DFT results

DFT (PBEsol) gives the band of the bend of OH bonded to Si (the 2nd highest in wavenumber of 4 such; one mode per cell) at the reacting site after the step O-H* + Si(nPr)(OMe)3 → O-Si(nPr)(OMe)2* + MeOH on hydroxylated (101) face of α-cristobalite SiO2 with 4.9 OH nm⁻² present as single silanols (supercell cross-section 1.6 nm²) (remark: not checked against measurements; the product may have lower forms; rough, from few k-points) a per-cell infrared absorption intensity summed over x and y in the surface plane of 73 km/mol.